DFT results

Task: estimate the transition-state theory on rev-vdW-DF2//r²SCAN+rVV10 (no better than guessing on published processes) result for the initial uptake of tricarbonyl(2,3-dimethylbutadiene)ruthenium after the inhibitor butanal (100 Pa; a full layer wherever it stays) on bare Ru(0001) versus methylated amorphous SiO2 (a model of SiOCH), with 2.8 Si-CH3 and 1.4 OH per nm² (precursor at 10 Pa) (remark: this method missed its lab check on sticking probabilities; first steps on ideal surfaces, not a film's selectivity; one patch of a glass that a learned potential made; the slab may have a lower form; this approach missed its lab check on selectivity; uptake on Ru(0001) may be too high; uptake on SiOCH may be too low).
Answer: orders of magnitude by which uptake on Ru(0001) is faster than on SiOCH at 150 °C -3.6